First-principles data

Task: estimate the PET-OMAD-S (machine-learned potential) result for Se substituting for Te in In3SbTe2 in P-3m1 (1 in 8).
Answer: substitution energy -0.18 eV

Task: estimate the r2SCAN meta-GGA result for a substitutional N impurity at the O site in cubic Mg₂Ca₆O in Fm3̄m (1 in 4).
Answer: substitution energy 3.03 eV